DFT-r2SCAN gives an atomically thin sheet of Sn₆MgZnO₈ a hole effective mass mh* harmonically averaged over directions of 8.255 m0.

DFT-r2SCAN gives Ag₄WO₄ (I4/mmm) (remark: doubtful) a hole effective mass mh* harmonically averaged over directions of 0.360 m0.

DFT-PBEsol gives sulvanite-type copper tantalum selenide a hole effective mass mh* harmonically averaged over directions of 0.588 m0.

DFT-PBEsol gives VCoNiSi₃ (R3m) (remark: doubtful) a hole effective mass mh* harmonically averaged over directions of 1.523 m0.

r²SCAN+rVV10 predicts that sodium triselenide (Na₂Se₃) (Cmc2₁) (remark: doubtful) has a hole effective mass mh* harmonically averaged over directions of 0.897 m0.

PBE+D3 gives Cu₃AlIn₂O₆ (C2/m) (remark: doubtful) a hole effective mass mh* harmonically averaged over directions of 2.678 m0.

DFT (LDA) predicts that an atomically thin sheet of MoSeTe (P6₃mc) (2 layers) has a hole effective mass mh* harmonically averaged over directions of 1.179 m0.

r²SCAN+D3(BJ) predicts that Pb3SnI8 (P2/m) has a hole effective mass mh* harmonically averaged over directions of 1.139 m0.

DFT-PBE predicts that ordered GeTe₀.₅Se₀.₅ (R3m) (remark: doubtful) has a hole effective mass mh* harmonically averaged over directions of 0.087 m0.

PBE+D3 gives Bi4Se3S2Te (Cm) (remark: doubtful: the gap is so narrow that the bands may be inverted) a hole effective mass mh* harmonically averaged over directions of 0.208 m0.

rev-vdW-DF2 gives Y₃TlZnAs₂P₂ (Cmm2) (remark: doubtful) a hole effective mass mh* harmonically averaged over directions of 0.833 m0.

DFT-PBEsol predicts that zabuyelite (Li2CO3) (C2/c) (remark: doubtful) has a hole effective mass mh* harmonically averaged over directions of 5.432 m0.

DFT-PBE gives Y₂Sc₂InN₅ (I4mm) (remark: doubtful: the gap is so narrow that the bands may be inverted) a hole effective mass mh* harmonically averaged over directions of 0.383 m0.

DFT-PBE predicts that LiInAg₆O₄ (R3̄m) has a hole effective mass mh* harmonically averaged over directions of 0.619 m0, a Hill shear modulus of 3.05 GPa, a Young's modulus E in the Hill approximation of 8.99 GPa, an elastic stiffness constant C11 of 67.85 GPa, an elastic stiffness constant C12 of 64.10 GPa and an elastic stiffness constant C13 of 57.16 GPa.

DFT-PBEsol gives ScBiAl₂O₆ (P4₂/mcm) a hole effective mass mh* harmonically averaged over directions of 0.898 m0.

DFT-PBE gives Cu₃TaSeS₃ (R3m) a hole effective mass mh* harmonically averaged over directions of 0.781 m0, a Hill shear modulus of 23.97 GPa, a Young's modulus E in the Hill approximation of 59.29 GPa, a maximum zone-centre vibrational frequency of the computational cell of 404.6 cm^-1, a formation energy referenced to the P4̄3m phases of Cu₃TaS₄ and Cu₃TaSe₄ of -2.427 meV per atom and a Voigt-Reuss-Hill Poisson ratio ν_VRH of 0.237.